Computed values

When a Ga atom (bonded to 4 O at 1.82 to 1.89 Å) (the highest in coupling of 3 such) in amorphous InGaZnO4 (cooled at 270 K/ps) (defect-free, quenched sample 6) is calculated with r²SCAN (remark: such values missed their lab check; a learned potential made the glass), the NQCC C_Q for Ga-71 is 31.4 MHz and the electric field gradient asymmetry parameter is 0.29.